Computed values

Task: estimate the DFT-LDA result for tetragonal Mg$_{2}$ZnO$_{3}$ (space group I4/mmm).
Answer: calculated band gap 2.39 eV

Q: What does PET-MAD-S 1.6 (machine-learned potential) give for TaNbV3Mn (space group R3m) (-2% biaxial strain in the (0001) plane)?
A: The volume is 14.3 Å³ per atom.

Q: What does rev-vdW-DF2 give for cubic Hg$_{2}$CuSn (space group Fm$\bar{3}$m) (lattice parameters set to Rh$_{2}$CuSn values)?
A: The density of states within about 0.2 eV of the Fermi level is 0.420 states/eV per atom and the mean Fermi velocity is 11.58 10⁵ m/s.

Task: estimate the GFN1-xTB (tight binding) result for orthorhombic W$_{3}$MoS$_{6}$Se$_{2}$ (space group Imm2) (remark: without LO-TO splitting).
Answer: highest zone-center phonon 429 cm⁻¹